Computed values

| formula | space group | case | theory | result |
|---|---|---|---|---|
| MoCr₃Al₂C₂ | P3m1 | - | PET-OMat-S (machine-learned potential) | incompressibility 171 GPa |
| ordered PbSn₃Se₃.₅S₀.₅ | Cm | under biaxial strain of +1% in the (010) plane | r²SCAN+rVV10 | reciprocal of the direction-averaged inverse hole effective mass 0.206 m₀; strain energy per atom 0.688 meV/atom; mean in-plane stress (negative in compression) 0.424 GPa |
| Ta₃Cr₃C₂N₄ | P3m1 | - | DFT-PBEsol | cell volume per atom 9.6 Å3/atom |
| Sc₃O | R3̄c | - | HSEsol | computed band gap 0.00 eV |